Simulation summary

Q: What does HSE06 give for neutral Au_Ag (site 6 of 7) in AuAg14Zn in Amm2 (32-atom simulation cell, with respect to the elemental phases) (remark: doubtful: it includes the strain energy of another functional's geometry)?
A: The formation energy is -0.19 eV.

Q: What does rev-vdW-DF2 give for Sn4CdHg3Se8 in R3m?
A: The formation energy is -0.20 eV/atom.

Task: estimate the r2SCAN result for neutral Cu_Pd (next to 2 Cu, 3 In and 7 Pd) in Pd4CuIn in C2/m (supercell of 36 atoms).
Answer: density of states within about 0.4 eV of the Fermi level 0.432 states/eV per atom

Task: estimate the HSE06 result for Fe_Li in ilmenite-type LiNbO3 in R-3 (1 out of 8) (remark: doubtful: the run may have ended in a false, metastable or unconverged electronic or spin state).
Answer: calculated widest gap near the Fermi level 2.068 eV and calculated gap between filled and empty levels 0.000 eV
As measured, undoped LiNbO3 (trigonal, R3c) has a band gap of 4.0 eV.